| Formula | Space group | System | Theory | Result |
|---|---|---|---|---|
| lithium telluride (Li2Te) | P63/mmc, No. 194 | - | SG4 | lowest ω_opt(Γ) (< 0 if imaginary) 57.04 cm⁻¹ |
| Cu2SiS3 | Cmc21, No. 36 | uniaxial strain ∥ [100]: -2% | LDA | strain energy per atom 2.509 meV per atom; uniaxial stress (tension positive) -2.389 GPa |